Formula, Symmetry, experimental value, Theory, Remark, Enthalpy of formation [eV per atom]
CuSnO3, Pnma, -, HSE06, -, -1.13
TiSn2Se6, C2/m, -, PET-OMat-S (machine-learned potential), doubtful: it includes the strain energy of another functional's geometry, -0.54
Rb2NaRhI4Br2, "C2/m, monoclinic", -, r²SCAN+D3(BJ), -, -1.40
Ba4S3O, "C2/m, monoclinic", -, r²SCAN, -, -2.38
CdZnPb2Sb4, "I-4, tetragonal", -, MS0, doubtful: it includes the strain energy of another functional's geometry, 0.04
V5Ir, Cmmm, -, SevenNet-0 (machine-learned potential), -, -0.28
Na2Rb2SSe, "P4mm, tetragonal", -, PET-OMat-S (machine-learned potential), -, -0.81
Mg6HgO7, R-3m, -, PBEsol, -, -2.42
HfAuZnIn, "F-43m, cubic", -, PBEsol, -, -0.21
Au2In, I4/mcm, -, SCAN, doubtful: it includes the strain energy of another functional's geometry, -0.21
SrGaAs, "P3m1, trigonal", -, PET-OMAD-S (machine-learned potential), -, -0.71
Ga3Al3TeSe2S3, "P31m, trigonal", -, rVV10, -, -0.72
Ga2TeSe2, "Cm, monoclinic", -, r²SCAN, doubtful: it includes the strain energy of another functional's geometry, -0.50
TlMgYCl6, "P312, trigonal", -, PBEsol, -, -1.92
TiPtHg, "P4/nmm, tetragonal", -, vdW-DF2, doubtful: it relaxed to a cell whose proportions differ from the given one's by over 8%, -0.42
Cu2CoSnSe4, I-42m, -, r²SCAN, doubtful: it includes the strain energy of another functional's geometry, -0.33
MgSn2S3, "P-3m1, trigonal", -, PBEsol, -, -0.74
CdZn4Se2Te3, "R3m, rhombohedral", -, PBEsol, -, -0.48
NaAu2AlF6, "R-3, rhombohedral", -, PET-MAD-S 1.6+D3(BJ) (machine-learned potential), -, -2.29
Cd6MgTe7, "R3m, rhombohedral", -, PET-OMat-S (machine-learned potential), -, -0.52
VSn, "P6/mmm, hexagonal", -, LAK, -, 0.00
HfNbRuN3, "P312, trigonal", -, LDA, doubtful: it includes the strain energy of another functional's geometry, -1.31
LaAuSe2, C2/m, -, PBEsol, -, -1.14
Li3Te2, "P4mm, tetragonal", -, r²SCAN, -, -0.85
HfZrRuZn, "I4/mmm, tetragonal", -, MS-PBEl, -, -0.49
VAl, "Pmma, orthorhombic", -, RPA@r²SCAN, -, -0.23
Cu2ZnICl3, Cm, -, r²SCAN, -, -0.81
EuAg5, F-43m, -, MACE-MPA-0 (machine-learned potential), -, -0.18
dicalcium silicate, "P21/m, monoclinic", "Ca2SiO4 (phase not stated): formation enthalpy = -2307.5 kJ/mol (single crystal, 298 K)", MACE-MPA-0 (machine-learned potential), -, -3.19
NiAuTe, "P4/nmm, tetragonal", -, HSE06, -, -0.04
ordered YTe0.5S0.5, "R-3m, rhombohedral", -, r²SCAN, -, -1.94
ordered Sn0.5Ge0.1Si0.4, "Imm2, orthorhombic", -, PBEsol, -, 0.11